Calculated properties

Li4AgBr5 [I4/mmm] by DFT (PBE) => calculated direct gap E_g,dir 3.331 eV
matlockite-type BrFSr, -3% uniaxial strain along [110], other dimensions held by PBE+D3(BJ) => CBM effective mass 0.33 m_0
CN₂Ta₃ [No. 12], -1% uniaxial strain along [100] by r2SCAN meta-GGA => DOS within ~0.4 eV of E_F 0.343 states/eV per atom, E_strained − E_unstrained 1.472 meV atom⁻¹, uniaxial normal stress (compression negative) -3.873 GPa
CsPbBr2Cl [P4/mmm] by r2SCAN meta-GGA => V/N 40.1 A^3/atom